Computed values

Compound  Symmetry  Theory  Remark  Result
trigonal CeCrAs₂O₈  P3̄  r2SCAN+U  -  magnitude of CQ(As) 21.8 MHz; highest As NQR frequency 10.9 MHz
trigonal WTa₂Se₂S₄  P3m1  r2SCAN+rVV10  -  Vzz at the W nucleus -17.8 ×10²¹ V/m²; W-site field-gradient asymmetry parameter 0.00
monoclinic ordered Sr₀.₅Ca₀.₅CO₃  C2/c  r2SCAN  -  NN C–O separation 1.28 Å; NN Ca–O separation 2.34 Å; NN Sr–O separation 2.58 Å
monoclinic AuSbS₃  P2₁/c  r2SCAN+rVV10  -  hole effective mass mh* at 5° from the (100) normal 1.7 m_e; b-axis hole mass mh,b 1.9 m_e; mh at 5° to [001] 2.3 m_e
tetragonal ZnAu₂Pd₅  I4/mmm  r2SCAN  metallic, and in good metals electrons carry most of the heat  bulk-to-shear modulus ratio 3.45; vl 4.23 km s⁻¹; shear-wave speed cs 1.93 km s⁻¹; average sound velocity 2.18 km s⁻¹; TD 261 K; κ_min 0.73 W/m·K
trigonal Cu₂YKSb₂  P3̄m1  r2SCAN+rVV10  -  Y 4d PDOS at EF (states/eV/Y atom) 0.55; Cu 3d PDOS at EF (states/eV/Cu atom) 0.044; Sb 5s PDOS at EF (states/eV/Sb atom) 0.009; Sb 5p PDOS at EF (states/eV/Sb atom) 0.16
CaInPuCl6  P-31c  r2SCAN+U  -  calculated VBM–CBM gap 2.0 eV
trigonal ordered Cs₁.₅Rb₀.₅ZnCl₄  P3̄m1  r2SCAN+rVV10  -  formation energy -2.0 eV per atom
orthorhombic FeBiO₃  -  r2SCAN+U  -  stiffness coefficient c44 85.3 GPa; stiffness coefficient c55 64.4 GPa; stiffness coefficient c66 99.7 GPa
monoclinic AuY₄Se₂S  P2/m  r2SCAN  -  mean Bader charge on yttrium atoms 1.76 e; mean Bader charge on gold atoms -2.27 e; mean Bader charge on selenium atoms -1.56 e; mean Bader charge on sulfur atoms -1.66 e
La6BiSb2Se3  C2/m  r2SCAN+rVV10  -  stiffness coefficient c11 148 GPa; stiffness coefficient c12 20.9 GPa; stiffness coefficient c13 23.4 GPa; stiffness coefficient c22 110 GPa; stiffness coefficient c23 64.0 GPa; stiffness coefficient c33 106 GPa
cubic MnTlCs₂Br₆  Fm3̄m  r2SCAN+U+rVV10  -  absolute local spin moment on Mn including SOC 4.37 μB